{"formula": "rutile SnO2", "sg": "P42/mnm", "expt.": "highest zone-centre phonon = 776 cm⁻¹ (rutile, single crystal, B2g, Raman)", "xc": "GGA-PBEsol", "remark": "without LO-TO splitting", "top optical phonon [cm-1]": 733}
{"formula": "FeCr2Se4", "sg": "C2/m", "xc": "GGA-PBEsol", "density of states within about 0.2 eV of the Fermi level [states/eV per atom]": 0.862}
{"formula": "NbW5", "sg": "Cmmm", "xc": "GGA-PBEsol", "lattice constant a [Å]": 3.167, "lattice constant b [Å]": 4.482, "lattice constant c [Å]": 13.47, "density [g/cm³]": 17.57, "mean distance to the nearest neighbour [Å]": 2.725, "shortest distance from W to its first shell of neighbours [Å]": 2.719}
{"formula": "ordered In0.5Sc0.5N", "sg": "P-4m2", "case": "+1% (001) biaxial strain, out-of-plane dimension fixed", "xc": "GGA-PBEsol", "lowest optical phonon at the zone centre (negative if imaginary) [cm⁻¹]": 163.6, "mean electronic relative permittivity": 6.960}
{"formula": "AgCuAl", "sg": "P3m1", "case": "P = 9 GPa", "xc": "EAM (force field)", "remark": "without LO-TO splitting", "top optical phonon [cm-1]": 293}
{"formula": "Dy3V2B2C3", "sg": "I4/mmm", "xc": "GGA-PBE", "lattice constant a [Å]": 3.565, "lattice constant c [Å]": 22.01}
{"formula": "SrMnSbF", "sg": "P4/nmm", "case": "+3% [001] uniaxial strain, lateral dimensions fixed", "xc": "GGA-PBEsol", "net moment [μB/atom]": 0.00}
{"formula": "AgCuO", "sg": "Cmme", "case": "+2% [001] uniaxial strain", "xc": "GGA-PBEsol", "energy relative to the unstrained cell [meV/atom]": 0.062, "uniaxial stress, positive in tension [GPa]": 0.175}